Simulation summary

compound & functional & remark & result & experiment \\
\hline
I-42d AgGaS2(103) on I-42d CuGaSe2(103), fit 2 & r2SCAN+rVV10 with HSE06 band edges & not checked against measurements & valence offset (film less substrate) -0.77 eV; conduction offset (film less substrate) 0.13 eV & - \\
copper(111) bonded to silicon carbide (110) (zinc blende type) & r2SCAN+rVV10 with HSE06 band edges & - & electron barrier 0.57 eV & Cu on SiC: Schottky barrier for electrons = 1.3 eV (300 K, n-type, highest reported value) \\
In$_{0.8125}$Ga$_{0.1875}$As$_{0.375}$P$_{0.625}$/In$_{0.375}$Ga$_{0.625}$As$_{0.375}$P$_{0.625}$ heterojunction, strained to InP (110) & HSE06 + spin-orbit coupling & - & electron barrier from the first layer into the second -0.025 eV; hole barrier from the first layer into the second -0.129 eV; computed first layer's gap 1.047 eV; computed second layer's gap 0.893 eV & - \\
Ba$_3$Nb$_2$O$_8$(01$\bar{1}$2) [R$\bar{3}$m] covered by titanium aluminide (110) [P4/mmm] & r2SCAN+rVV10 & this method failed a lab check: work of separation & work of separation 1.15 J/m² & - \\
β-Ga1.5In0.5O3/β-AlGa0.5In0.5O3 heterojunction, strained to β-Ga1.5In0.5O3 (010) & a dielectric-dependent hybrid + spin-orbit coupling & - & electron barrier from the first layer into the second 0.544 eV; computed first layer's gap 4.401 eV; computed second layer's gap 5.004 eV & - \\
P21/m HfSe3(001) on P6222 CrSi2(10-10) & r2SCAN+rVV10 & - & shortest distance across 2.37 Å & - \\
Al$_{0.25}$In$_{0.75}$P/Ge$_{0.96875}$Si$_{0.03125}$ heterojunction, strained to Ge (110) & HSE06 + spin-orbit coupling & - & hole barrier from the first layer into the second -0.981 eV; computed first layer's gap 1.922 eV; computed second layer's gap 0.724 eV & - \\
ruthenium(0001) [P6$_3$/mmc] covered by ScPd$_3$(111) [Pm$\bar{3}$m] & r2SCAN+rVV10 & - & work of separation 4.51 J/m²; shortest distance across 2.76 Å; contact potential -0.55 eV & - \\
Cu$_3$Al(001) [Pmmn]/Sr$_4$P$_2$O(110) [I4/mmm] interface & r2SCAN+rVV10 with HSE06 band edges & this method failed a lab check: a barrier's change between two metals on one substrate & electron barrier 0.79 eV; hole barrier 1.11 eV & - \\
aluminum nitride (000$\bar{1}$) with a tantalum trialuminide overlayer & r2SCAN with HSE06 band edges & this method failed its lab check & electron barrier 1.65 eV; hole barrier 3.96 eV & - \\
molybdenum disulfide (0001) [P6$_3$/mmc] covered by niobium nitride (10$\bar{1}$1) [P$\bar{6}$m2] & r2SCAN+rVV10 & - & shortest distance across 2.46 Å; interface dipole -1.26 eV & - \\
silicon carbide (110) [F$\bar{4}$3m]/germanium telluride (100) [Fm$\bar{3}$m] heterostructure & r2SCAN+rVV10 with HSE06 band edges & - & valence offset (film less substrate) -1.43 eV; conduction offset (film less substrate) 0.51 eV & - \\
platinum manganese (001) [P4/mmm]/barium tritelluride (001) [P$\bar{4}$2$_1$m] interface & r2SCAN+rVV10 with HSE06 band edges & this method failed a lab check: a barrier's change between two metals on one substrate & electron barrier 0.37 eV; hole barrier 1.01 eV & - \\
potassium(110) bonded to ThH2-structured diplatinum silicide (101) & r2SCAN+rVV10 & - & work of separation 1.40 J/m²; work of adhesion (at most twice the metal's surface energy) 0.26 J/m²; contact angle 0 degrees; spacing 2.36 Å & - \\
palladium(111) bonded to silicon nitride (10$\bar{1}$0) (β-silicon nitride type) & r2SCAN+rVV10 & this method failed its lab check & work of separation 2.44 J/m²; work of adhesion (at most twice the metal's surface energy) 2.44 J/m²; contact angle 73 degrees & - \\
MgAl$_2$Se$_4$(0001) [R$\bar{3}$m] covered by niobium nitride (10$\bar{1}$1) [P$\bar{6}$m2] & r2SCAN+rVV10 & - & shortest distance across 2.74 Å; interface dipole 0.08 eV & - \\